Compound	Space group	measured	Theory	Calculated bandgap energy [eV]
SnS	Pnma	band gap 1.08 eV (300 K, optical absorption)	GW (G0W0 from PBE)	0.85